DFT results

rev-vdW-DF2 gives Pd_4 cluster on low-cristobalite SiO$_2$(101) with 4.9 single silanol groups per square nanometre (lowest form found, unreacted with the surface) (remark: the same calculation in r2SCAN+rVV10 missed its lab check; may include a change of the surface itself; rests on an intact structure that is metastable against reacting with the surface) an energy to detach one atom as an isolated adatom of 1.63 eV.
r2SCAN+rVV10 gives Mo_3 cluster on 1L-WSe$_2$ (lowest form found, unreacted with the surface) (remark: this method missed its lab check; rests on an intact structure that is metastable against reacting with the surface) an energy to detach one atom as an isolated adatom of 2.14 eV.
r2SCAN+rVV10 predicts that a 6-atom Bi cluster on monolayer MoS2 (lowest form found, unreacted with the surface) (remark: this method missed its lab check; the program warned about an electronic state) has an energy to detach one atom as an isolated adatom of 2.28 eV.
DFT (PBEsol) gives a supported Ru_4 cluster on bare TiC(100) (lowest form found, unreacted with the surface) (remark: the same calculation in r2SCAN+rVV10 missed its lab check; a much lower form may have been missed; rests on an intact structure that is metastable against reacting with the surface) an energy to detach one atom as an isolated adatom of 2.61 eV.